diffusion of the Si self-interstitial along the (211) twin boundary in C11b MoSi2 by GGA-PBEsol (remark: not checked against measurements) => point-defect segregation energy from bulk MoSi2 (negative if exothermic) -3.98 eV
diffusion of the Mo self-interstitial along the coincidence interface of tetragonal MoSi2(110) with Ti(0001), 4:9 interface supercell, azimuthal rotation 0.1°, misfit strain of 2.8% and 2.5% taken up by Ti by GGA-PBEsol (remark: the same calculation in r2SCAN missed its lab check; an idealized interface; metastable, as the host can rebuild around the defect) => point-defect segregation energy from bulk MoSi2 (negative if exothermic) -5.91 eV
diffusion of the Mo self-interstitial along the coincidence interface of tetragonal MoSi2(110) with N-terminated WC-type TaN(0001), 4:9 heterointerface supercell, azimuthal angle 0.1°, misfit strain of 2.8% and 2.5% accommodated in TaN by r2SCAN meta-GGA (remark: this method missed its lab check; an idealized interface; not relaxed in its magnetic state) => point-defect segregation energy from bulk MoSi2 (negative if exothermic) -8.60 eV